SrMgO2 (space group P4/nmm) / PBEsol (remark: doubtful: the cell is unstable against strain in DFT) / C11 -834.5 GPa / C12 1119 GPa / C13 38.25 GPa / C33 198.6 GPa / C44 46.64 GPa
CdGe2I6 (space group C2/m, No. 12) / r2SCAN+rVV10 / mass per unit volume 5.256 g/cm^3 / mean nearest-neighbour (NN) spacing 2.989 Å / lattice parameter along the a axis 18.45 Å / lattice parameter b 4.232 Å / unit cell dimension c 8.484 Å / lattice parameter β (conventional cell) 103.6 degrees
Y4GaN5 (space group C2/m, No. 12) / HSE06 / volume 13.6 Å³/atom
CaYSbS (space group R3m, No. 160) / PET-OMAD-S (machine-learned potential) / C44 47.33 GPa / Poisson's ratio (Hill) 0.245 / speed of sound (longitudinal, polycrystalline) 4.735 km s⁻¹ / polycrystalline shear wave velocity 2.752 km s⁻¹ / Debye temperature from elastic constants 308.4 K
Cu2CdGeSeSTe2 (space group Cm) / PET-OMat-S (machine-learned potential) / highest Gamma-point phonon wavenumber of the calculated cell 292.0 cm^-1 / excess enthalpy over a mechanical mixture of Fmm2 Cu2CdGeSe2Te2 and Fmm2 Cu2CdGeS2Te2 -1.374 meV per atom
YPd (space group Cmcm, No. 63) / HSE03 / lowest optical phonon frequency at Γ (imaginary shown as negative) 90.63 cm^-1
RbMg4P2As (space group P4/mmm) / PET-OMat-S+D3(BJ) (machine-learned potential) / compression modulus 36 GPa
LaVO4 (lanthanum vanadate) (space group I4_1/a, No. 88) / r²SCAN (remark: doubtful: it includes the strain energy of another functional's geometry) / E_form -3.27 eV atom⁻¹
In3AlPAs3 (space group Pmm2), at 2 GPa / PET-MAD-S 1.6 (machine-learned potential) (remark: without LO-TO splitting) / highest phonon wavenumber at q = 0 (without LO–TO splitting) 391 cm^-1
InNiF6 (space group R-3) / r²SCAN / total magnetic moment per atom 0.38 μB/atom
Na2GeN2 (space group I4/mmm), +0.75% biaxial strain in the (100) plane / r²SCAN (remark: without LO-TO splitting) / highest phonon wavenumber at q = 0 (without LO–TO splitting) 971 cm^-1
TaCoSi (space group F-43m, No. 216) / SevenNet-0 (machine-learned potential) / volume 14.9 Å³/atom
BaPt4Cd (space group F-43m, No. 216), (001)-plane biaxial strain: +2% / HSE06 / volume 19.8 Å³/atom
AgCu5 (space group Cmmm, No. 65) / PET-OMat-S (machine-learned potential) (remark: without LO-TO splitting) / highest phonon wavenumber at q = 0 (without LO–TO splitting) 223 cm^-1
GeNb2GaSb2 (space group P-4m2) / LDA / volume 18.3 Å³/atom
La6N4SO (space group C2/m, No. 12) / MACE-MPA-0 (machine-learned potential) / E_form -1.79 eV atom⁻¹